Computed values

## Ag1 Bi1 O2 (P2_1/m, monoclinic)
DFT (r2SCAN) results
magnetization M: 0.00 μ_B/atom